Computed values

With PBEsol ΔSCF on r2SCAN+rVV10 geometries, we obtain for a Hf atom (in H7HfIN3Si; bonded to 3 N, and to 4 N of the surface) of the adsorbed product of the step Hf-N-H* + SiH2I2 → Hf-N-SiH2I* + HI (earlier: HfCl4 binds at N-H and loses Cl as HCl, then NH3 replaces the grafted group's Cl with NH2, releasing HCl (three times)) on (0001)-oriented β-Si$_{3}$N$_{4}$ with surface concentrations of 6.0 × 10¹⁴ NH$_{2}$/cm² and 6.0 × 10¹⁴ NH/cm² (surface coverage 0.67 nm⁻²) (remark: not checked against measurements; the product may have lower forms; less sure for a transition metal in a compound) a core-level Hf 4f7/2 binding-energy shift (relative to Hf bonded to 4 Cl in gaseous HfCl4) of -4.89 eV.
Calculations on a Zn atom (bonded to 5 O; 3.91 Å from the defect) at an O vacancy (charge 0; the missing O was bonded to 4 Zn; nearest metals Zn at 1.5 Å, Zn at 1.8 Å, Zn at 2.0 Å, Zn at 2.4 Å and Zn at 3.2 Å) in a-InZnO (In:Zn = 1:5) with r²SCAN (remark: not checked against measurements; a learned potential made the glass; with the core hole its sign may differ) yield an initial-state Zn 1s binding-energy shift (relative to its element's mean in the defect-free film) of -0.16 eV and an initial-state Zn 1s binding-energy shift (relative to the same atom without the defect) of 0.03 eV.
With ωB97M-V//ωB97X-D3(BJ), we obtain for the process Re(O)H(g) + e⁻ → ReH(g) + O⁺(g) + 2e⁻ (remark: not checked against measurements; includes a large, rough spin-orbit shift; a ground state's spin is unsure) a thermochemical threshold energy at 0 K of 19.98 eV.
Calculations on the reaction Mg(acac)* + F* → Mg vacancy + MgF(acac)(g) at a top Mg atom (originally bonded to 5 F) on (110)-oriented MgF$_{2}$ surface (1.58 nm² surface cell) with HSE06-D3(BJ)//r2SCAN+rVV10 (remark: not checked against measurements) yield a desorption energy of the etch product of 5.49 eV.